Compound & System & Theory & Remark & ¹⁷O quadrupole coupling C_Q (eQV_zz/h) [MHz] & EFG tensor asymmetry \\
\hline
InGaZnO$_4$ (amorphous) & O atom (bonded to 1 In, 1 Ga and 2 Zn; 3.16 Å from the defect) at interstitial H (charge +1; as a hydroxyl; nearest metals Ga at 2.4 Å, Ga at 2.5 Å, Zn at 2.7 Å, Ga at 3.0 Å and Ga at 3.1 Å) & r²SCAN & such values missed their lab check; a learned potential made the glass & 2.74 & 0.07 \\